Simulation summary

Task: estimate the GGA-PBEsol result for TiAuAgLi2S4 in I222 (remark: doubtful: the cell and its end members may not have kept one structure).
Answer: mixing energy relative to Li2Ag2TiS4 and Li2Au2TiS4 in the I-42m structure -0.349 meV per atom